Calculated properties

chlorine-passivated Si0.5Ge0.5(100)-(2×1) surface with a single Cl on every dimer atom, reaction Si2H6 → SiH2(SiH3)* + H* (opening one of the surface's Si-Ge bonds), lateral cell area: 1.22 nm²
functional: optB88-vdW//r²SCAN+rVV10
remark: r2SCAN+rVV10 missed its lab check on barriers; a lower path may exist; a lower, reacted state exists; one random arrangement of the alloy
barrier height measured from the adsorbed state: 1.75 eV

rutile-phase TiO2 with 1 substitutional Ge on the Ti sublattice per 8-formula-unit supercell, (110) film coherently strained to IrO2, space group Cm, axes of the ideal rutile cell with a ≤ b
functional: PBEsol
remark: not checked against measurements; for one orientation of the dopants; the cell is polar, so this may be a frozen ferroelectric's response; undoped rutile TiO2 comes out much too soft; includes local shifts around the defects
formal-charge ionic polarization: 31.5 μC/cm2

PdGa5 (space group I4/mcm), cell and coordinates from the r²SCAN meta-GGA
functional: HSE06 + Boltzmann transport with a constant mean free path
remark: the same calculation in r2SCAN missed its lab check; so anisotropic that a polycrystal's value can lie far from the mean
Hall carrier density at 295 K from the absolute value of the average Hall coefficient: 2.69 ×10²² cm⁻³
295 K Hall mobility per nm of MFP: 1.22 cm²/(V s)

surface reaction MoOF4* + B* ⟶ MoOF3* + BF* on the Mo(110) slab
functional: r²SCAN+rVV10//rev-vdW-DF2
remark: this method puts whole depositions too far uphill
ΔEr (each adsorbed species calculated separately): -0.76 eV

polar orthorhombic (Pca21) HfO2 with Sn on 6.25% of the cation sites, stress-free, one quasi-random Hf30Sn2O64 cell
functional: LDA
remark: not checked against measurements
cell length a: 5.186 Å
b-axis length: 4.977 Å
cell parameter c: 5.001 Å

interstitial Cl in amorphous In-Ga-Zn-O with an In:Ga:Zn atomic ratio of 1:3:2, at a site where it rests at charge -1 as a chloride ion, with Cl bonded to Zn at 2.56 Å, In at 2.56 Å, Zn at 2.65 Å, Zn at 2.74 Å, Fermi level at the conduction band minimum, against ½Cl2
functional: DD-PBE0
remark: a learned potential made the glass; not checked against measurements; one site in one model
ΔEf (charge -1): -0.82 eV

(0001) surface of β-Si3N4 with NH2 and NH coverages of 6.0 and 6.0 nm⁻², O atom (in a molecule with no bond to the surface; bonded to H and C; donating an H bond to N) of intact adsorbed acetic acid, surface concentration Γ = 0.67 nm⁻²
functional: HSE06 ΔSCF on r²SCAN+rVV10 geometries
remark: not checked against measurements
O 1s binding energy shift relative to O bonded to H and C in gas-phase AcOH: -3.40 eV

Si, Cu(i)–B(Si) pair, q = 0
functional: r2SCAN
remark: such values missed their lab check; one k-point can split like atoms by about 0.3 eV; the frozen core may make Si's shifts 10 to 20% too large
initial-state contribution to the Si 2p XPS binding-energy shift from the pristine crystal, averaged over 3 atoms 2.1 Å from the defect centre: 0.22 eV
silicon 2p initial-state core-level shift (CLS) in binding energy with respect to the pristine crystal, for the one atom with the lower value among 2 inequivalent types 3.1 Å from the center of the defect: 0.06 eV
mean Si 2p BE shift vs. defect-free bulk in the initial-state approximation (3 atoms 3.1 Å from the defect centre, higher-valued of 2 groups at this distance): 0.20 eV
initial-state contribution to the Si 2p XPS binding-energy shift from the pristine crystal, averaged over 3 atoms 3.7 Å from the defect centre: 0.14 eV
initial-state Si 2p BE shift vs. pristine bulk (one atom, 3.9 Å from defect center): -0.02 eV
initial-state contribution to the Si 2p XPS binding-energy shift from the pristine crystal, averaged over 3 atoms 4.6 Å from the defect centre: -0.08 eV

gaseous CoF(CO), name: carbonylfluorocobalt
functional: binary-encounter-Bethe (BEB) theory on Hartree-Fock orbitals with an ωB97M-V threshold
remark: not checked against measurements; Hartree-Fock's electronic state may differ from DFT's
total electron impact ionisation cross-section at 10 eV: 0.0408 Å²
total electron impact ionisation cross-section at 12 eV: 0.162 Å²
total electron impact ionisation cross-section at 15 eV: 0.330 Å²
total electron impact ionisation cross-section at 20 eV: 1.18 Å²
total electron impact ionisation cross-section at 30 eV: 3.04 Å²
total electron impact ionisation cross-section at 50 eV: 5.01 Å²

PH adsorbed on Si-terminated PtSi(011) (axes b < a < c)
functional: rev-vdW-DF2
remark: this method missed its lab check
energy of formation from PH3(g) and H2(g): -0.60 eV

reduced-density amorphous InGaZnO4 (ρ = 4.75 g cm⁻³), In atom (bonded to 5 O at 2.04 to 2.34 Å), quenched sample no. 6, free of defects
functional: HSE06 on r²SCAN geometries
remark: such values missed their lab check, which had only other elements; a learned potential made the glass; the sign means little, as η is near 1
quadrupole coupling constant C_Q of ¹¹⁵In: -214 MHz

a-InGaZnO (In:Ga:Zn = 4:2:3), O atom (bonded to 1 In, 1 Ga and 2 Zn; 3.32 Å from the defect) at an O vacancy (charge +2; the missing O was bonded to 2 In and 1 Zn; nearest metals Zn at 2.0 Å, In at 2.4 Å, In at 2.6 Å, In at 3.1 Å and Zn at 3.1 Å)
functional: HSE06 on r²SCAN geometries
remark: such values missed their lab check; a learned potential made the glass
NQCC C_Q for ¹⁷O: -4.17 MHz

monoclinic ZrO2 (space group P21/c), H(i)–Si(Zr) pair, charge +1, atom: Si with 4 O at 1.62 to 1.69 Å, part of the defect
functional: PBEsol ΔSCF on r²SCAN geometries
remark: such values missed their lab check; the frozen core may make Si's shifts 10 to 20% too large
ΔEB(Si 2p) relative to Si_Zr (q = 0): -0.09 eV

elementary step CH3I* → CH3* + I* at the Al/Ni-terminated (110) surface of NiAl
functional: r²SCAN+rVV10//rev-vdW-DF2
remark: the same calculation in rev-vdW-DF2 missed its lab check
activation barrier relative to the adsorbed reactant: 0.30 eV
Ea,app (from the gas-phase reactant): -0.28 eV

gaseous Ga(tBu)3, name: tris(tert-butyl)gallium
functional: ωB97M-V without VV10//ωB97X-D3(BJ)
μ_tot: 0.11 D

S in place of one Si atom 2.5 Å below the Si-terminated tetragonal MoSi2(112) surface
functional: BEEF-vdW on rescaled rev-vdW-DF2 geometries
remark: the same calculation in rev-vdW-DF2 missed its lab check on pure metals
substitution energy ΔE_sub (S reservoir: H2S gas minus H2, Si reservoir: solid Si): 1.05 eV
segregation energy E_seg with respect to the same type of site at a depth of 4.4 Å (negative if this site is favoured): -0.06 eV